DFT results

compound  symmetry  case  method  shortest S-O interatomic distance [Å]  S–vacancy distance (vacancy on the nearest ideal Ir site) [Å]
tetragonal IrO₂ (iridium oxide)  P4₂/mnm, No. 136  V_Ir–S complex, S next to 3 O  r²SCAN  1.60  0.39